1. Al2InZr (space group P4/mmm, #123): MACE-MPA-0 (machine-learned potential) (remark: without LO-TO splitting) highest Γ-point phonon frequency 267 cm-1
2. SnZnS3 (space group R-3, #148): LDA electron band mass 0.12 mₑ
3. Ba3IrO6 (space group C2/m), +2.4% biaxial strain in the (010) plane: PBEsol (remark: doubtful: two programs disagree under PBEsol) net magnetic moment μ 0.30 Bohr magnetons per atom
4. IrAsS (space group Pmn21, #31): HSE06 calculated band gap 1.72 eV
5. Al5CoRh4 (space group P4/mmm, #123): r2SCAN+rVV10 net magnetic moment μ 0.05 Bohr magnetons per atom
6. Sn2CdNa6 (space group C2/m, #12), 6 GPa: PBEsol+SOC electronic density of states near the Fermi level (within about 0.2 eV) 0.178 states/eV per atom
7. C2HgN2Se2 (space group P21/c): TASK (remark: doubtful) directionally averaged hole effective mass (harmonic mean) 1.374 mₑ
8. L12 Co3Pt, -2.4% biaxial (110) strain at constant perpendicular cell length: TM electronic density of states near the Fermi level (within about 0.2 eV) 1.064 states/eV per atom, ⟨vF⟩ 3.204 10⁵ m/s, electron spin polarization in an energy window around EF -64.39 %, max. atomic spin moment ms 1.762 Bohr magnetons
9. V4Mo3Ru (space group P4/mmm): r2SCAN formation energy per atom -0.22 eV/atom
10. ZrAg3NaSe2S2 (space group Cmm2, #35): LDA cell volume per atom 24.2 Å³/atom
11. FeY2C (space group Immm, #71), ferromagnetic: GAM (remark: doubtful) formation energy per atom 0.24 eV/atom
12. Al4GaCo5 (space group P4/mmm, #123): HSE06 electronic density of states near the Fermi level (within about 0.2 eV) 0.227 states/eV per atom, G_Hill 145.2 GPa, Young's modulus E in the Hill approximation 352.3 GPa, elastic tensor component C11 373.0 GPa, elastic tensor component C12 119.8 GPa, elastic tensor component C13 121.4 GPa